DFT results

With optB88-vdW on rev-vdW-DF2 geometries, we obtain for an ordered monolayer of the thiol C18H38S (R-SH → RS* + ½ H2, R = octadecyl) on pristine (110) facet of Nb (5.21 molecules per nm², 2 per cell) (remark: this kind of calculation missed its lab check; such changes were mostly too negative; noisy by about 0.05 eV) a Φ_coated − Φ_uncoated of -2.22 eV.

With rev-vdW-DF2, we obtain for CH2C(N)NC(a) → CH2CN(a) + CN(a), RuAl(110), Al/Ru termination (remark: this method missed its lab check) a forward barrier Ea,fwd, referenced to the adsorbed reactant of 0.96 eV.

With optB88-vdW//rev-vdW-DF2, we obtain for C2H2* → 2 CH* on Si-terminated Mo3Si(110) with 17.7 nm⁻² of preadsorbed Si (1.35 nm² cell) (remark: not checked against measurements; the surface itself rearranges; an adsorbed state may be short-lived; the search may have missed a lower arrangement of the layer) a ΔEr (each adsorbed species calculated separately) of -0.21 eV.

Calculations on the reaction ScCp2Cl* → ScCpCl* + (Cp)* on Sc/Si-terminated ScSi(010) (axes c < a < b) with harmonic transition-state theory on rev-vdW-DF2 (remark: this method missed its lab check on barriers; DFT didn't follow the whole path) yield a log10 of the forward rate coefficient in s⁻¹ at 200 °C of 9.8, a log10 of the forward rate coefficient in s⁻¹ at 300 °C of 10.4, a log10 of the forward rate coefficient in s⁻¹ at 400 °C of 10.9, a log10 of the reverse rate constant in s⁻¹ at 300 °C, per site at unit coverages of 9.4 and a log10 of the reactive sticking coefficient at 300 °C of 0.0.

With DFT-LDA, we obtain for polar orthorhombic (Pca21) HfO2 with Sr on 6.25% of the cation sites and W on 6.25% of the cation sites (stress-free, one quasi-random Hf28Sr2W2O64 cell) (remark: not checked against measurements) an a-axis lattice parameter of 5.195 Å, a b lattice parameter of 5.009 Å and a c-axis length of 5.029 Å.

Calculations on layered hexagonal (held flat) AlN with Zn on 8.33% of the cation sites and Ti on 8.33% of the cation sites (clamped to the wurtzite phase's (0001) plane at +3% biaxial strain, one quasi-random Al40Zn4Ti4N48 cell) with r2SCAN+rVV10 yield a Bader charge of Al (average) of 2.53 e, a Bader charge of Zn (average) of 1.15 e, a Bader charge of Ti (average) of 2.06 e and a Bader charge of N (average) of -2.37 e.

Calculations on a Ga atom (bonded to 4 O; to 5 O without the defect; 2.29 Å from the defect) at an O vacancy holding one H (charge +1; as H on metal; the missing O was bonded to 3 In and 1 Ga; nearest metals In at 2.2 Å, In at 2.2 Å, In at 2.2 Å, Ga at 2.3 Å and Ga at 4.0 Å) in amorphous In-Ga oxide (In:Ga = 2:1) with HSE06 on r2SCAN geometries (remark: such values missed their lab check; a learned potential made the glass) yield a ⁷¹Ga NMR quadrupolar coupling parameter C_Q of 21.4 MHz.

With PBEsol ΔSCF on r2SCAN+rVV10 geometries, we obtain for a C atom (in C4H10AlO; bonded to 3 H and C; 1.4 Å above the adsorbate-free surface's top heavy atom) of the adsorbed product of the step O-H* + AlMe2(OiPr) → O-AlMe(OiPr)* + CH4 on α-Al2O3(0001) chlorinated to 5.1 terminal Cl and 5.1 bridging OH per nm² (coverage 0.73 per nm²) (remark: not checked against measurements; the product may have lower forms) a C 1s CLS (zero at C attached to 3 H and C in gas-phase Me2AlOiPr) of 0.42 eV.

Calculations on an In atom (bonded to 6 O; 3.70 Å from the defect) at an O vacancy (charge 0; the missing O was bonded to 1 In, 1 Ga and 1 Zn; nearest metals In at 1.8 Å, Ga at 2.5 Å, Zn at 2.6 Å, Zn at 2.7 Å and In at 3.3 Å) in amorphous phase of In-Ga-Zn-O with 3:2:1 cation stoichiometry with LAK on r2SCAN geometries (remark: such values missed their lab check, which had only other elements; a learned potential made the glass; it may ionize in a larger cell) yield a ¹¹⁵In nuclear quadrupole coupling constant (C_Q) of -61 MHz.

Calculations on a neutral Ni vacancy in NiSi2 (Fm-3m) (rich limits set by the pure elements or spontaneous vacancies, ignoring other compounds) with optB86b-vdW on r2SCAN geometries (remark: not checked against measurements) yield a defect formation energy (Ni-rich) of 2.18 eV and a defect formation energy (Si-rich) of 1.20 eV.

With RPBE//r2SCAN+rVV10, we obtain for a neutral Pb atom on Si's site in Si(001)-(2×1)-H surface with the in-plane lattice strained +1.5% from its unstrained value (2.44 nm² cell) (remark: r2SCAN+rVV10 missed its lab check) a segregation energy from the ninth to the sixth atomic layer, negative if favourable of -0.02 eV.

With r2SCAN on HSE06 geometries, we obtain for Zn_Al–V_Al in AlN (aluminium nitride) (charge -1, spin 3/2, about Cs symmetry, nucleus: Al with 4 N at 1.87 to 1.89 Å, 3.75 Å from the atom with the most spin, mean of 2 alike) an e²qQ/h of ²⁷Al of -3.20 MHz and a Voronoi atomic spin population ρ of -0.002 electrons.

Calculations on Br-doped wurtzite CdSe (P6₃mc) with Br on 2.78% of the Se sites (4.9×10²⁰ cm⁻³) (periodic array of neutral dopants, at the undoped r2SCAN+rVV10 lattice, no spin-orbit coupling) with r2SCAN meta-GGA (remark: not checked against measurements) yield a free electrons per dopant of 1.

With HISS, we obtain for an O vacancy near the interface of amorphous Al2O3 on monolayer MoS2 (4.8 Å into the amorphous Al2O3 from interface 2, at a site bonded to 3 Al) (remark: one site in one model; one charge is only metastable; a lower structure may be missing; the same calculation in HSE06 missed its lab check) a trap level Et(+2/+1) measured from EV of the MoS2 monolayer of 3.32 eV.

Calculations on the reaction Si-C + HCl → Si-Cl + H-C of one molecule with one Si-C bond in amorphous SiC:H with a hydrogen content of 42 at.% (simulation cell Si40C44H60) (at one 1.92 Å bond picked as typical, with the attacked Si bonded to 4 C, and the leaving C to 2 H and 2 Si at angles of 103°, 109° and 120° to the bond) with rev-vdW-DF2 on r2SCAN+rVV10 geometries (remark: the same calculation in r2SCAN+rVV10 missed its lab check on reaction energies; the glass is a bond-switching model) yield a ΔrE relative to the infinitely separated molecule and glass, negative if exoergic of 1.68 eV.

Calculations on a free-standing (100) film of 6 cation layers cut from polar orthorhombic (Pca21) Hf0.5Zr0.5O2 (polar axis c, Hf and Zr in alternate planes, 1×2 cell, bare, doped with 1 Y for Hf and 1 interstitial H per 51 Å² cell, dopants in the outermost cation layer at the face with the lower vacuum level before doping) with r2SCAN on r2SCAN+rVV10 geometries (remark: the same calculation in r2SCAN+rVV10 missed its lab check; the doped film is only metastable; the doped film is only metastable with the dopants in the middle) yield an energy change on moving Y from the middle of the film to this layer (negative if favorable) of -1.628 eV per Y.